Crystal; Symmetry; Theory; Result
Ni₃La; R3̄m, #166; DFT-r2SCAN; "resistivity × MFP, worst axis 23.5 ×10⁻¹⁶ Ω m²; spin polarization of the current 16 %"
Sc2Zn3In3; Pm; DFT-r2SCAN; resistivity × MFP, worst axis 17.7 ×10⁻¹⁶ Ω m²